{"compound": "MgZn2PAs", "space_group": "P3m1", "system": "in the MgCd2PAs lattice", "method": "PBEsol", "remark": "doubtful: the gap is so narrow that the bands may be crossed or inverted", "calculated E_gap [eV]": 0.1}
{"compound": "SnBi2P2I2", "space_group": "R3m", "system": "P = 6 GPa", "method": "PBE+D3(BJ)", "calculated E_gap [eV]": 0.0}
{"compound": "PbSnAs2", "space_group": "R3m", "method": "HSE06@PBE", "remark": "doubtful: the step to a band edge, which was taken from another method's bands, may not hold here", "calculated E_gap [eV]": 0.6}
{"compound": "ordered MoS0.5Te1.5", "space_group": "P-3m1", "system": "biaxial ε_∥ = -1.5%, (0001) plane", "method": "PBE", "remark": "doubtful: so small a gap may close between the k-points", "calculated E_gap [eV]": 0.0}
{"compound": "LiHS", "space_group": "Pcca", "method": "PBEsol+D3(BJ)", "calculated E_gap [eV]": 3.3}
{"compound": "Hf2TiSnS8", "system": "sheet", "method": "HSE06", "calculated E_gap [eV]": 1.3}
{"compound": "CdIn2Se2Te2", "space_group": "Ama2", "method": "r2SCAN", "calculated E_gap [eV]": 0.5}
{"compound": "ordered Hf0.25Zr0.5Ti0.25O2", "space_group": "P-42m", "method": "HSE06", "calculated E_gap [eV]": 5.1}
{"compound": "SrPbTi2O6", "space_group": "P4mm", "method": "r2SCAN", "calculated E_gap [eV]": 2.0, "observed": "Pb0.5Sr0.5TiO3 (alloy): optical gap = 3.55 eV (film)"}
{"compound": "SnGeSi2O8", "space_group": "P3", "system": "at 6 GPa", "method": "PBEsol", "calculated E_gap [eV]": 3.0}
{"compound": "Ge2SbSe2I3", "space_group": "Cmcm", "system": "in the Ge2SbS2I3 lattice", "method": "rev-vdW-DF2", "calculated E_gap [eV]": 0.7}
{"compound": "MoAg6", "space_group": "Fm-3m", "system": "in the MoHg6 lattice", "method": "vdW-DF", "calculated E_gap [eV]": 0.0}